DFT results

Q: What does HISS give for an O vacancy with added 2 F near the interface of amorphous HfO2 on amorphous In2O3 (1.3 Å into the amorphous In2O3 from interface 1) (remark: one site in one model; shallow levels aren't counted)?
A: The stable charge state q for any EF in the a-In2O3 gap is 0.00 e.